DFT results

Crystal  Symmetry  System  Method  Remark  Result
IrPdSi  P4/nmm  on the lattice of IrNiSi  hybrid DFT (HSE06)  -  electronic density of states near the Fermi level (within about 0.2 eV) 0.422 states/eV per atom
strontium chromium fluoride (SrCrF6)  Fm-3m, #225  -  r2SCAN+SOC  -  electronic density of states near the Fermi level (within about 0.2 eV) 0.965 states/eV per atom; maximum spin magnetic moment on a single atom 1.993 μ_B; highest atom-resolved orbital moment m_L in absolute value 0.134 μ_B
osmium aluminum boride (OsAl2B2)  P4/mbm, #127  -  optB86b-vdW  -  electronic density of states near the Fermi level (within about 0.2 eV) 0.248 states/eV per atom
Cu3Au-type Pt3Sn  -  -  mBEEF  -  electronic density of states near the Fermi level (within about 0.2 eV) 0.295 states/eV per atom; Fermi-surface average of v_F 3.296 10⁵ m/s
CaRuC  P4/nmm  at 1.5 GPa  r2SCAN+SOC  -  electronic density of states near the Fermi level (within about 0.2 eV) 0.437 states/eV per atom
Zr-Pt-Au compound ZrPt4Au4  I4/mmm, #139  -  DFT (r2SCAN)  -  electronic density of states near the Fermi level (within about 0.2 eV) 0.246 states/eV per atom
V-Zn-Ga compound VZnGa2  I-4m2, #119  -  DFT (LDA)  -  electronic density of states near the Fermi level (within about 0.2 eV) 0.477 states/eV per atom; Fermi-surface average of v_F 3.734 10⁵ m/s
Lu6TeSSe  Cm, #8  with the lattice vectors of Sc6TeSSe  DFT-PBEsol  -  electronic density of states near the Fermi level (within about 0.2 eV) 0.661 states/eV per atom
tungsten titanium sulfide (W2TiS6)  P-6m2, #187  -  LAK  -  electronic density of states near the Fermi level (within about 0.2 eV) 0.182 states/eV per atom
Ni3Se2  Cmcm  -  DFT-PBEsol  -  electronic density of states near the Fermi level (within about 0.2 eV) 0.778 states/eV per atom
vanadium platinum germanide (VPtGe)  P2_1/m, #11  -  DFT (r2SCAN)  -  electronic density of states near the Fermi level (within about 0.2 eV) 0.494 states/eV per atom; G_Hill 76.96 GPa; polycrystalline Young's modulus (Hill) 204.6 GPa; Poisson's ratio ν_H in the Hill approximation 0.329; longitudinal sound speed in the polycrystalline material 4.983 km s⁻¹; S-wave velocity of the polycrystalline material 2.514 km s⁻¹
Sr-Au-In compound Sr2Au6In  Fm-3m, #225  at 0.5 GPa  SCAN  doubtful  electronic density of states near the Fermi level (within about 0.2 eV) 0.219 states/eV per atom
barium strontium cobalt oxide (BaSrCo2O6)  P-6m2, #187  -  AM05  -  electronic density of states near the Fermi level (within about 0.2 eV) 0.474 states/eV per atom; spin polarisation near the Fermi level -96.06 %; maximum spin magnetic moment on a single atom 0.791 μ_B
ruthenium nickel aluminum carbide (RuNi2AlC)  P4/mmm, #123  -  PBEsol+SOC  -  electronic density of states near the Fermi level (within about 0.2 eV) 0.498 states/eV per atom
Fe-Pt-Ni compound Fe2Pt2Ni3  Cmmm, #65  +1% strain applied along the [100] axis  BEEF-vdW  -  electronic density of states near the Fermi level (within about 0.2 eV) 1.081 states/eV per atom; spin polarisation near the Fermi level -58.74 %; maximum spin magnetic moment on a single atom 2.663 μ_B
molybdenum antimonide (Mo3Sb)  Pm-3n, #223  under biaxial strain of +3% in the (001) plane  SCAN  -  electronic density of states near the Fermi level (within about 0.2 eV) 0.683 states/eV per atom
Sb2AlP2As  I4/mmm, #139  -  DFT-PBEsol  doubtful  electronic density of states near the Fermi level (within about 0.2 eV) 0.208 states/eV per atom
Sc-Pt-Cu compound ScPtCu2  P4/mmm, #123  -  DFT-PBEsol  -  electronic density of states near the Fermi level (within about 0.2 eV) 0.634 states/eV per atom; Fermi-surface average of v_F 4.215 10⁵ m/s; G_Hill 40.93 GPa; polycrystalline Young's modulus (Hill) 112.7 GPa; elastic tensor component C11 206.2 GPa; elastic tensor component C12 142.5 GPa
Mo3Co3Ru2  Pmm2  -  MN15-L  doubtful  electronic density of states near the Fermi level (within about 0.2 eV) 1.083 states/eV per atom
Sc-Au-Sn compound ScAuSn  P-62m, #189  -  DFT (LDA)  -  electronic density of states near the Fermi level (within about 0.2 eV) 0.555 states/eV per atom
Mn-Fe-Pt-Co compound Mn2FePtCo2  P4mm, #99  -  DFT-PBEsol  -  electronic density of states near the Fermi level (within about 0.2 eV) 0.824 states/eV per atom; spin polarisation near the Fermi level 16.53 %; maximum spin magnetic moment on a single atom 3.330 μ_B; MAE (positive for easy axis) 0.368 meV/atom; volumetric magnetocrystalline anisotropy K_mc (positive for easy axis, negative for easy plane) 4.859 MJ/m³; orbital magnetic moment of the most magnetic element 0.017 μ_B
AgNi7  R-3m  -  DFT-PBEsol  -  electronic density of states near the Fermi level (within about 0.2 eV) 1.588 states/eV per atom; spin polarisation near the Fermi level -77.31 %; maximum spin magnetic moment on a single atom 0.625 μ_B
potassium hafnium chloride (KHfCl3)  P6_3/mmc, #194  -  DFT-PBEsol  doubtful  electronic density of states near the Fermi level (within about 0.2 eV) 0.374 states/eV per atom
U-Ru-Al compound URuAl5  P4/mmm, #123  -  DFT (r2SCAN)  not the ground state  electronic density of states near the Fermi level (within about 0.2 eV) 0.775 states/eV per atom; spin polarisation near the Fermi level 48.33 %; maximum spin magnetic moment on a single atom 2.164 μ_B